Simulation summary

Task: estimate the LAK on r2SCAN geometries result for an O atom (bonded to 1 Ga and 2 Zn; 3.67 Å from the defect) at interstitial H (charge -1; as H on metal; nearest metals In at 1.7 Å, Ga at 2.7 Å, Zn at 3.0 Å, Zn at 3.3 Å and Ga at 3.5 Å) in amorphous InGaZnO4 of low density (5.24 g/cm³) (remark: such values missed their lab check; a learned potential made the glass; usually not the lowest form at this charge).
Answer: quadrupole coupling C_Q of ¹⁷O -4.07 MHz

Q: What does LAK on r2SCAN geometries give for an O atom (bonded to 1 Ga and 3 Zn at 1.95 to 2.01 Å) in amorphous In-Ga-Zn-O (In:Ga:Zn = 1:1:2) (no defects, quench #1) (remark: such values missed their lab check; a learned potential made the glass)?
A: The quadrupole coupling C_Q of ¹⁷O is 2.35 MHz.

Task: estimate the r²SCAN result for an O atom (bonded to 2 In and 1 Ga; 3.40 Å from the defect) at an O vacancy (charge 0; the missing O was bonded to 2 In, 1 Ga and 1 Zn; nearest metals Zn at 1.4 Å, In at 2.3 Å, In at 2.4 Å, Ga at 2.4 Å and Zn at 3.5 Å) in amorphous In-Ga-Zn-O (In:Ga:Zn = 2:1:1) (remark: such values missed their lab check; a learned potential made the glass; it may ionize in a larger cell).
Answer: quadrupole coupling C_Q of ¹⁷O 3.50 MHz and field-gradient asymmetry η 0.21

Task: estimate the LAK on r2SCAN geometries result for an O atom (bonded to 3 In and 1 Zn; 3.02 Å from the defect) at an O vacancy holding one H (charge +1; as H on metal; the missing O was bonded to 3 In and 1 Ga; nearest metals In at 2.2 Å, In at 2.3 Å, Zn at 2.8 Å, In at 2.8 Å and Ga at 3.3 Å) in amorphous In-Ga-Zn oxide (In:Ga:Zn = 4:1:1) (remark: such values missed their lab check; a learned potential made the glass).
Answer: quadrupole coupling C_Q of ¹⁷O 2.69 MHz

Task: estimate the LAK on r2SCAN geometries result for an O atom (bonded to 4 Ga; to 3 Ga without the defect; 2.97 Å from the defect) at interstitial H (charge -1; as a hydroxyl; nearest metals Ga at 2.6 Å, Ga at 2.6 Å, Ga at 2.8 Å, Ga at 2.9 Å and Ga at 3.1 Å) in amorphous Ga2O3 (remark: such values missed their lab check; a learned potential made the glass; metals trap two of the electrons, and in HSE06 such forms are almost never as stable as charge +1; includes a lasting rearrangement of the glass).
Answer: quadrupole coupling C_Q of ¹⁷O 2.66 MHz

Q: What does HSE06 on r2SCAN geometries give for an O atom (bonded to 1 In, 2 Ga and 1 Zn; 2.72 Å from the defect) at interstitial H (charge -1; as a hydroxyl; nearest metals Ga at 2.4 Å, Zn at 2.5 Å, Zn at 2.6 Å, Zn at 2.7 Å and Ga at 2.9 Å) in amorphous In-Ga-Zn-O (In:Ga:Zn = 1:3:6) (remark: such values missed their lab check; a learned potential made the glass; metals trap two of the electrons, and in HSE06 such forms are almost never as stable as charge +1; includes a lasting rearrangement of the glass)?
A: The quadrupole coupling C_Q of ¹⁷O is -2.52 MHz.

Q: What does LAK on r2SCAN geometries give for an O atom (bonded to 4 In at 2.08 to 2.38 Å) in In-Ga-O in the amorphous phase (In:Ga at. ratio 3:1) (no defects, quench #3) (remark: such values missed their lab check; a learned potential made the glass)?
A: The quadrupole coupling C_Q of ¹⁷O is 3.14 MHz.

Q: What does r²SCAN give for an O atom (bonded to 4 In; 2.74 Å from the defect) (the lower in coupling of 2 such) at an O vacancy holding one H (charge +1; as H on metal; the missing O was bonded to 4 In; nearest metals In at 2.2 Å, In at 2.2 Å, In at 2.3 Å, In at 2.3 Å and In at 3.4 Å) in amorphous In-Ga-Zn oxide (In:Ga:Zn = 10:1:1) (remark: such values missed their lab check; a learned potential made the glass)?
A: The quadrupole coupling C_Q of ¹⁷O is -1.48 MHz and the field-gradient asymmetry η is 0.88.

Task: estimate the LAK on r2SCAN geometries result for an O atom (bonded to 3 Ga; 3.30 Å from the defect) at interstitial H (charge -1; as H on metal; nearest metals Ga at 1.8 Å, In at 1.9 Å, In at 2.7 Å, Ga at 2.9 Å and Ga at 3.4 Å) in amorphous In-Ga oxide (In:Ga = 1:2) (remark: such values missed their lab check; a learned potential made the glass; usually not the lowest form at this charge).
Answer: quadrupole coupling C_Q of ¹⁷O 6.06 MHz

Q: What does r²SCAN give for an O atom (bonded to 3 In and 1 Zn at 1.98 to 2.31 Å) in amorphous In-Zn oxide (In:Zn = 1:3) (defect-free, quenched sample 2) (remark: such values missed their lab check; a learned potential made the glass; the sign means little, as η is near 1)?
A: The quadrupole coupling C_Q of ¹⁷O is 1.61 MHz and the field-gradient asymmetry η is 0.90.

Q: What does LAK on r2SCAN geometries give for an O atom (bonded to 4 In; 2.85 Å from the defect) at interstitial H (charge -1; as a hydroxyl; nearest metals In at 2.4 Å, In at 2.6 Å, In at 2.6 Å, In at 2.9 Å and In at 3.0 Å) in In-Zn-O in the amorphous phase (In:Zn at. ratio 5:1) (remark: such values missed their lab check; a learned potential made the glass; it may ionize in a larger cell; metals trap two of the electrons, and in HSE06 such forms are almost never as stable as charge +1; includes a lasting rearrangement of the glass)?
A: The quadrupole coupling C_Q of ¹⁷O is -2.41 MHz.

Task: estimate the r2SCAN with semicore states result for an O atom (bonded to 2 In and 1 Ga at 1.83 to 2.16 Å) in amorphous In-Ga oxide (In:Ga = 1:1) (defect-free, quenched sample 2) (remark: such values missed their lab check; a learned potential made the glass).
Answer: quadrupole coupling C_Q of ¹⁷O -2.66 MHz

Task: estimate the r²SCAN result for an O atom (bonded to 2 In and 1 Zn; to 3 In and 1 Zn without the defect; 3.89 Å from the defect) at interstitial H (charge +1; as a hydroxyl; nearest metals In at 2.6 Å, In at 2.7 Å, In at 2.8 Å, Ga at 2.8 Å and In at 2.9 Å) in amorphous In-Ga-Zn-O (In:Ga:Zn = 3:1:2) (remark: such values missed their lab check; a learned potential made the glass).
Answer: quadrupole coupling C_Q of ¹⁷O 4.01 MHz and field-gradient asymmetry η 0.26

Q: What does HSE06 on r2SCAN geometries give for an O atom (bonded to 3 In at 2.09 to 2.13 Å) in amorphous In2O3 (no defects, quench #2) (remark: such values missed their lab check; a learned potential made the glass)?
A: The quadrupole coupling C_Q of ¹⁷O is 4.92 MHz.

Task: estimate the LAK on r2SCAN geometries result for an O atom (bonded to 1 Ga and 3 Zn; 3.87 Å from the defect) at an O vacancy (charge +2; the missing O was bonded to 1 In, 1 Ga and 2 Zn; nearest metals Zn at 2.0 Å, Ga at 2.1 Å, In at 2.3 Å, Zn at 2.8 Å and Zn at 3.0 Å) in amorphous In-Ga-Zn-O (In:Ga:Zn = 5:1:6) (remark: such values missed their lab check; a learned potential made the glass).
Answer: quadrupole coupling C_Q of ¹⁷O 3.83 MHz

Task: estimate the r²SCAN result for an O atom (bonded to 2 In and 2 Zn at 1.89 to 2.29 Å) in amorphous In-Ga-Zn oxide (In:Ga:Zn = 5:1:3) (defect-free, quenched sample 4) (remark: such values missed their lab check; a learned potential made the glass).
Answer: quadrupole coupling C_Q of ¹⁷O 1.85 MHz and field-gradient asymmetry η 0.39